Task: estimate the r2SCAN+rVV10 result for cerium-doped Hf0.5Zr0.5O2, monoclinic P21/c polymorph, 6.25% cation-site doping (epitaxially strained to the (001) plane of the polar phase at -3% biaxial strain, in its own lowest-energy orientation, single Hf15Zr15Ce2O64 SQS).
Answer: effective coordination number of cerium 6.5, average bond length l_av of Ce 2.220 Å, effective coordination number of hafnium 6.6, average bond length l_av of Hf 2.103 Å, effective coordination number of zirconium 6.6 and average bond length l_av of Zr 2.116 Å

Q: What does r2SCAN+rVV10 give for tetragonal (P42/nmc) ZrO2 with Ce on 6.25% of the cation sites (clamped to the polar phase's (111) plane at +3% biaxial strain, in its own lowest orientation, one quasi-random Zr30Ce2O64 cell) (remark: the tetragonal cell is distorted, and is tetragonal only on average)?
A: The effective coordination number of cerium is 7.2, the average bond length l_av of Ce is 2.301 Å, the effective coordination number of zirconium is 6.3, the average bond length l_av of Zr is 2.146 Å, the effective coordination number of oxygen is 3.2 and the average bond length l_av of O is 2.155 Å.